Compound & Symmetry & Case & Theory & Result \\
\hline
MoN & P63/mmc & (11-20) surface, 4.3 Å film & PBE & surface energy 2.28 J/m² \\
CaAg & Cmcm & - & PBEsol & density of states within about 0.4 eV of the Fermi level 0.542 states/eV per atom \\
SnSi$_{4}$C$_{3}$Ge$_{2}$ & P3m1 & neutral V$_{\mathrm{Ge}}$ center (3-fold site), 30-atom cell, μ$_{i}$ = μ$_{i}$(pure element) & PBE & defect formation energy -0.79 eV \\
ordered Zr$_{0.5}$Hf$_{0.5}$O$_{2}$ & Pc & - & PBEsol & volume 11.5 Å³ per atom \\